DFT-r2SCAN gives Ar_i diffusion in Ti2N (space group P42/mnm, tetragonal) (at the highest saddle for diffusion along [001], Ar next to 8 Ti and 4 N) a q_Bader(Ar) of -0.39 e and an argon atomic volume V from Bader partitioning of 14.3 Å³.